First-principles data

Sn2BiTe2 (space group #139) was studied in r2SCAN, where its net magnetic moment μ equals 0.0 μB/atom.